1. Fe1 Na1 Se2 (space group Pmc21): r2SCAN crystallographic density Dx 3.67 g cm⁻³, E_coh 3.44 eV/atom
2. ScSi (space group Pm-3m): PBE crystallographic density Dx 3.31 g cm⁻³, formation energy with respect to competing phases 429 meV/atom, E_coh 4.75 eV/atom, N(EF) 1.22 per eV per atom [observed: ScSi (Cmcm): density 3.363 g/cm³ (X-ray)]
3. Al2 Mg2 Mn1 N5 (space group C2): r²SCAN+rVV10 crystallographic density Dx 3.38 g cm⁻³, formation energy with respect to competing phases 161 meV/atom, E_coh 4.90 eV/atom
4. Ag1 P2 Sb1 (space group I-42d): r²SCAN+rVV10 crystallographic density Dx 5.06 g cm⁻³, formation energy with respect to competing phases 240 meV/atom, E_coh 3.06 eV/atom
5. Mn4 N4 Na3 (space group P4/mmm): r2SCAN crystallographic density Dx 3.72 g cm⁻³, E_coh 3.55 eV/atom, N(EF) 0.276 per eV per atom
6. Mg2TaN3 (space group C2/m): r2SCAN crystallographic density Dx 7.23 g cm⁻³, formation energy with respect to competing phases -205 meV/atom, E_coh 5.61 eV/atom
7. Al2 Mo1 Nb4 Ta1 (space group P-4m2): r²SCAN+rVV10 crystallographic density Dx 8.64 g cm⁻³, E_coh 6.33 eV/atom, N(EF) 1.21 per eV per atom
8. cubic double perovskite Sr2CrOsO6: r2SCAN crystallographic density Dx 7.18 g cm⁻³, formation energy with respect to competing phases -74 meV/atom, E_coh 5.65 eV/atom
9. Br4 Nb1 Se4 Si1 (space group P-1): r2SCAN crystallographic density Dx 3.79 g cm⁻³, formation energy with respect to competing phases 28 meV/atom, E_coh 3.41 eV/atom
10. K4 Mn1 Mo3 O12 (space group P1): r²SCAN+U crystallographic density Dx 3.26 g cm⁻³, formation energy with respect to competing phases 40 meV/atom
11. Co3CrI8 (space group Cc): r²SCAN+U+rVV10 crystallographic density Dx 5.42 g cm⁻³, formation energy with respect to competing phases 21 meV/atom
12. Cu4 Pt5 Sb1 (space group P-1): r2SCAN crystallographic density Dx 15.66 g cm⁻³, E_coh 4.87 eV/atom, N(EF) 0.371 per eV per atom
13. monoclinic NiCo2Se4 (space group C2/m): r2SCAN crystallographic density Dx 7.00 g cm⁻³, formation energy with respect to competing phases 53 meV/atom, E_coh 3.77 eV/atom, N(EF) 0.33 per eV per atom
14. cubic perovskite SrIrO3 (space group Pm-3m): r2SCAN crystallographic density Dx 8.77 g cm⁻³, formation energy with respect to competing phases 144 meV/atom, E_coh 5.19 eV/atom, N(EF) 0.49 per eV per atom
15. GaTe3Br3 (space group C2/m), no spin: r²SCAN+D4 crystallographic density Dx 4.38 g cm⁻³
16. Sr2NiRuO6 (space group Fm-3m): r2SCAN crystallographic density Dx 6.06 g cm⁻³, E_coh 5.16 eV/atom, N(EF) 0.535 per eV per atom